Simulation summary

La2Fe5Co12 in R-3m, rhombohedral by DFT (r2SCAN) → average partial charge on lanthanum by Bader partitioning 1.42 e, average partial charge on iron by Bader partitioning 0.10 e, average partial charge on cobalt by Bader partitioning -0.28 e
NdNi2Sn2 in P4/nmm, tetragonal by DFT (r2SCAN) → average partial charge on neodymium by Bader partitioning 1.56 e, average partial charge on nickel by Bader partitioning -0.62 e, average partial charge on tin by Bader partitioning -0.16 e